Calculated properties

crystal	case	method	remark	⁶⁷Zn quadrupolar coupling constant C_Q [MHz]	η$_{Q}$
amorphous InGaZnO4	Zn atom (bonded to 4 O; 2.58 Å from the defect) at interstitial H (charge -1; as H on metal; nearest metals Zn at 1.6 Å, In at 1.9 Å, Zn at 2.6 Å, Ga at 3.0 Å and In at 3.3 Å)	r²SCAN	such values missed their lab check; a learned potential made the glass; usually not the lowest form at this charge	42.9	0.81